Simulation summary

crystal & functional & remark & Allen-Feldman thermal conductivity (600 K) [W/(m K)] \\
\hline
amorphous Sb25Ag7Se68 & r2SCAN+rVV10 & a learned potential made the glass; this method failed its lab check; its conductivities tend to be low & 0.172 \\